First-principles data

## monoclinic ordered Hf₀.₇₅Ti₀.₂₅O₂ in P2/m, at 3 GPa
DFT (PBE) results
a-axis length: 4.771 Å
lattice parameter b: 3.165 Å
c: 9.549 Å
density: 8.193 g/cm3
mean nearest-neighbor separation: 2.035 Å